Simulation summary

- LaCsTe3O8 (space group P-1, No. 2): r²SCAN occupation n_5s per Te atom 1.3, occupied Te 5s band centre relative to the VBM -7.90 eV, occupation n_5p per Te atom 1.9, occupied Te 5p band centre relative to the VBM -4.01 eV, occupation n_2p per O atom 5.0, occupied O 2p band centre relative to the VBM -2.25 eV
- FeBaI4 (space group I4122, No. 98): r2SCAN+U+rVV10 occupation n_5p per Ba atom 6.0, occupied Ba 5p band centre relative to the VBM -12.45 eV, occupation n_3d per Fe atom 6.3, occupied Fe 3d band centre relative to the VBM -3.83 eV, occupation n_5p per I atom 5.6, occupied I 5p band centre relative to the VBM -1.33 eV
- Au2Pd3Mg (space group Cmmm, No. 65): r²SCAN occupation n_4d per Pd atom 9.5, centre of gravity of the occupied Pd 4d states with respect to the Fermi energy -2.28 eV, occupation n_5d per Au atom 9.7, centre of gravity of the occupied Au 5d states with respect to the Fermi energy -4.05 eV
- Ag5Pt (space group Cmmm, No. 65): r²SCAN occupation n_5d per Pt atom 9.4, centre of gravity of the occupied Pt 5d states with respect to the Fermi energy -2.20 eV, occupation n_4d per Ag atom 9.9, centre of gravity of the occupied Ag 4d states with respect to the Fermi energy -4.58 eV
- C14H15BrClN3O3 (space group P-1, No. 2): r2SCAN+rVV10 occupation n_2p per C atom 2.5, occupied C 2p band centre relative to the VBM -5.91 eV, occupation n_1s per H atom 0.7, occupied H 1s band centre relative to the VBM -6.11 eV, occupation n_2p per O atom 4.6, occupied O 2p band centre relative to the VBM -4.72 eV
- GaGeAsS (space group P3m1, No. 156): r2SCAN+rVV10 occupation n_4s per As atom 1.7, occupied As 4s band centre relative to the VBM -10.43 eV, occupation n_4p per As atom 3.4, occupied As 4p band centre relative to the VBM -3.00 eV, occupation n_3p per S atom 4.5, occupied S 3p band centre relative to the VBM -4.19 eV
- CeGe2O6 (space group C2/c, No. 15): r²SCAN occupation n_4p per Ge atom 0.9, occupied Ge 4p band centre relative to the VBM -3.48 eV, occupation n_2p per O atom 4.9, occupied O 2p band centre relative to the VBM -1.71 eV
- CrAgO4 (space group P21/c, No. 14): r²SCAN occupation n_4d per Ag atom 9.3, occupied Ag 4d band centre relative to the VBM -2.82 eV, occupation n_3d per Cr atom 3.9, occupied Cr 3d band centre relative to the VBM -4.13 eV, occupation n_2p per O atom 4.7, occupied O 2p band centre relative to the VBM -2.91 eV
- AlCoFe2C (space group P4/mmm, No. 123): r²SCAN occupation n_2p per C atom 3.5, centre of gravity of the occupied C 2p states with respect to the Fermi energy -5.80 eV
- Ga2Au2Cu3 (space group C2/m, No. 12): r²SCAN occupation n_3d per Cu atom 9.8, centre of gravity of the occupied Cu 3d states with respect to the Fermi energy -3.29 eV, occupation n_5d per Au atom 9.6, centre of gravity of the occupied Au 5d states with respect to the Fermi energy -5.31 eV, occupation n_4s per Ga atom 1.4, centre of gravity of the occupied Ga 4s states with respect to the Fermi energy -7.00 eV
- C13H18BrClO3 (space group P21, No. 4): r2SCAN+rVV10 occupation n_2p per C atom 2.8, occupied C 2p band centre relative to the VBM -4.11 eV, occupation n_1s per H atom 0.7, occupied H 1s band centre relative to the VBM -4.47 eV, occupation n_2p per O atom 4.5, occupied O 2p band centre relative to the VBM -3.04 eV
- C12H16Cl3Cu3N4 (space group P-1, No. 2): r2SCAN+rVV10 occupation n_2p per N atom 3.2, occupied N 2p band centre relative to the VBM -5.96 eV, occupation n_1s per H atom 0.6, occupied H 1s band centre relative to the VBM -6.32 eV, occupation n_3d per Cu atom 9.7, occupied Cu 3d band centre relative to the VBM -1.11 eV
- ZnHgCs2F6 (space group Fm-3m, No. 225): r²SCAN occupation n_5p per Cs atom 6.0, occupied Cs 5p band centre relative to the VBM -5.34 eV, occupation n_5d per Hg atom 9.9, occupied Hg 5d band centre relative to the VBM -4.34 eV, occupation n_3d per Zn atom 9.9, occupied Zn 3d band centre relative to the VBM -3.40 eV
- Cr5UP3 (space group P21/m, No. 11): r²SCAN occupation n_6d per U atom 3.0, occupation n_5f per U atom 3.0, centre of gravity of the occupied U 5f states with respect to the Fermi energy -0.91 eV, occupation n_3d per Cr atom 5.1, centre of gravity of the occupied Cr 3d states with respect to the Fermi energy -2.40 eV, occupation n_3p per P atom 3.7
- La11In6Ge4 (space group I4/mmm): r²SCAN occupation n_5p per In atom 2.1, centre of gravity of the occupied In 5p states with respect to the Fermi energy -1.43 eV, occupation n_4s per Ge atom 1.4, centre of gravity of the occupied Ge 4s states with respect to the Fermi energy -7.68 eV, occupation n_4p per Ge atom 3.0, centre of gravity of the occupied Ge 4p states with respect to the Fermi energy -1.51 eV
- C18H12CrN3O2 (space group P-1, No. 2): r2SCAN+rVV10 occupation n_2p per N atom 3.4, occupied N 2p band centre relative to the VBM -4.38 eV, occupation n_1s per H atom 0.7, occupied H 1s band centre relative to the VBM -6.42 eV, occupation n_3d per Cr atom 4.2, occupied Cr 3d band centre relative to the VBM -2.91 eV
- SnIr2Ta2Si (space group Pm, No. 6): r²SCAN occupation n_5d per Ta atom 3.8, occupied Ta 5d band centre relative to the VBM -2.35 eV, occupation n_5d per Ir atom 7.9, occupied Ir 5d band centre relative to the VBM -3.31 eV, occupation n_5s per Sn atom 1.3, occupied Sn 5s band centre relative to the VBM -7.98 eV
- SrAgRbI4 (space group P21/m, No. 11): r2SCAN+rVV10 occupation n_4p per Rb atom 6.0, occupied Rb 4p band centre relative to the VBM -10.49 eV, occupation n_4d per Ag atom 9.9, occupied Ag 4d band centre relative to the VBM -2.83 eV, occupation n_5p per I atom 5.6, occupied I 5p band centre relative to the VBM -1.68 eV
- Pt2Si3 (space group Pnma): r²SCAN occupation n_5d per Pt atom 8.9, centre of gravity of the occupied Pt 5d states with respect to the Fermi energy -4.62 eV, occupation n_3p per Si atom 2.7, centre of gravity of the occupied Si 3p states with respect to the Fermi energy -4.15 eV
- GaZnCuRu (space group Pmmm, No. 47): r²SCAN occupation n_4s per Ga atom 1.2, centre of gravity of the occupied Ga 4s states with respect to the Fermi energy -7.82 eV, occupation n_4p per Ga atom 2.5, centre of gravity of the occupied Ga 4p states with respect to the Fermi energy -4.51 eV
- ZnAgZr (space group C2/m, No. 12): r²SCAN occupation n_4d per Zr atom 3.3, centre of gravity of the occupied Zr 4d states with respect to the Fermi energy -1.54 eV, occupation n_4d per Ag atom 9.8, centre of gravity of the occupied Ag 4d states with respect to the Fermi energy -5.11 eV, occupation n_3d per Zn atom 9.9, centre of gravity of the occupied Zn 3d states with respect to the Fermi energy -7.31 eV
- AlInPd2Ti2 (space group P-6m2, No. 187): r²SCAN occupation n_5p per In atom 2.5, centre of gravity of the occupied In 5p states with respect to the Fermi energy -3.06 eV, occupation n_3p per Al atom 2.4, centre of gravity of the occupied Al 3p states with respect to the Fermi energy -2.98 eV
- LaCaN4 (space group C2, No. 5): r²SCAN occupation n_5d per La atom 1.8, centre of gravity of the occupied La 5d states with respect to the Fermi energy -3.87 eV, occupation n_4f per La atom 0.3, centre of gravity of the occupied La 4f states with respect to the Fermi energy -2.17 eV, occupation n_2p per N atom 3.6, centre of gravity of the occupied N 2p states with respect to the Fermi energy -5.83 eV
- C16H14Cl2CuN4S2 (space group P21/c): r2SCAN+rVV10 occupation n_1s per H atom 0.7, occupied H 1s band centre relative to the VBM -5.99 eV, occupation n_3p per S atom 3.8, occupied S 3p band centre relative to the VBM -3.09 eV, occupation n_3p per Cl atom 5.6, occupied Cl 3p band centre relative to the VBM -1.81 eV
- RhSbTe (space group P21/c): r²SCAN occupation n_5s per Te atom 1.8, centre of gravity of the occupied Te 5s states with respect to the Fermi energy -12.11 eV, occupation n_5p per Te atom 4.1, centre of gravity of the occupied Te 5p states with respect to the Fermi energy -3.84 eV
- VCaSeO6 (space group P-31c, No. 163): r²SCAN occupation n_3d per V atom 2.9, occupied V 3d band centre relative to the VBM -3.72 eV, occupation n_4p per Se atom 1.4, occupied Se 4p band centre relative to the VBM -7.91 eV, occupation n_2p per O atom 4.8, occupied O 2p band centre relative to the VBM -4.11 eV
- SrThB2O6 (space group R-3, No. 148): r²SCAN occupation n_6d per Th atom 1.3, occupied Th 6d band centre relative to the VBM -3.27 eV, occupation n_5f per Th atom 0.6, occupied Th 5f band centre relative to the VBM -1.91 eV, occupation n_2p per B atom 1.0, occupied B 2p band centre relative to the VBM -4.02 eV
- Rb3SbS4 (space group Pnma): r2SCAN+rVV10 occupation n_4p per Rb atom 6.0, occupied Rb 4p band centre relative to the VBM -9.87 eV, occupation n_5s per Sb atom 1.3, occupied Sb 5s band centre relative to the VBM -10.16 eV, occupation n_5p per Sb atom 2.5, occupation n_3p per S atom 4.9
- Ga2CuRuLa (space group P4/nmm, No. 129): r²SCAN occupation n_3d per Cu atom 9.7, centre of gravity of the occupied Cu 3d states with respect to the Fermi energy -3.29 eV, occupation n_4s per Ga atom 1.2, centre of gravity of the occupied Ga 4s states with respect to the Fermi energy -6.39 eV, occupation n_4p per Ga atom 2.2, centre of gravity of the occupied Ga 4p states with respect to the Fermi energy -2.65 eV
- EuSi2O2N2 (space group P1, No. 1): r²SCAN occupation n_2p per O atom 5.0, occupied O 2p band centre relative to the VBM -6.32 eV, occupation n_2p per N atom 4.5, occupied N 2p band centre relative to the VBM -7.19 eV
- Mn2O2Se (space group I4/mmm, No. 139): r²SCAN occupation n_3d per Mn atom 5.2, centre of gravity of the occupied Mn 3d states with respect to the Fermi energy -3.38 eV, occupation n_2p per O atom 5.2, centre of gravity of the occupied O 2p states with respect to the Fermi energy -5.36 eV, occupation n_4p per Se atom 4.2, centre of gravity of the occupied Se 4p states with respect to the Fermi energy -3.18 eV
- In2ScTlCl6 (space group R-3, No. 148): r2SCAN+rVV10 occupation n_6s per Tl atom 1.9, occupied Tl 6s band centre relative to the VBM -3.38 eV, occupation n_6p per Tl atom 0.8, occupation n_3d per Sc atom 1.5, occupation n_5s per In atom 1.9, occupied In 5s band centre relative to the VBM -1.74 eV